DFT results

DFT (PBEsol) run on substitutional Co on the Ni site at the Σ5(210)[001] symmetric tilt grain boundary of CsCl-type NiAl, GB solute coverage = 2.73 atoms nm⁻² (remark: the solute's site lies off the boundary plane; the functionals differ on the solute's moment) finished: magnetic moment of the Co impurity = 0.00 Bohr magnetons